RPBE on rescaled r2SCAN geometries predicts that the Si-Si pair (Si on Ru's site) in Ru (space group P63/mmc) (96-site supercell, 2.92 Å apart, on lattice sites 2.71 Å apart, sharing 4 host neighbours) (remark: the same calculation in r2SCAN missed its lab check on indium's pairs in Cu and Ag; the interaction reaches far, so further shells and periodic images may matter) has a binding energy (positive if they attract) of -0.123 eV.
RPBE on rescaled r2SCAN geometries predicts that interstitial B paired with Al substituting for Mo in molybdenum (space group Im-3m) (108-site supercell, pair separation 3.51 Å, 2 common host neighbors, B coordinated by 6 Mo) (remark: not checked against measurements; too high if a lone guest has a lower form; the interaction reaches far, so further shells and periodic images may matter) has a binding energy (positive if they attract) of 0.112 eV.
PBEsol on rescaled r2SCAN geometries gives the Co-Ti complex formed by replacing two Cu atoms with one Co and one Ti in copper (space group Fm-3m) (supercell size 108 sites, actual separation 2.48 Å, lattice-site separation 2.53 Å, 4 shared neighboring host atoms, ↑↓ spin configuration) (remark: the same calculation in r2SCAN missed its lab check on indium's pairs in Cu and Ag; the functionals find different magnetic states) a binding energy (positive if they attract) of 0.461 eV.
r2SCAN gives the complex of substitutional Pt_Ni with off-centre C_Ni in nickel monosilicide (space group Pnma) (MnP structure type, 96-site cell, separated by 3.47 Å (3.34 Å between the unrelaxed lattice sites), 1 common host neighbour(s), C with 4 Si and 1 Ni neighbours) (remark: not checked against measurements; may include binding to the vacancy beside C; the interaction reaches far, so further shells and periodic images may matter) a binding energy (positive if they attract) of 0.115 eV.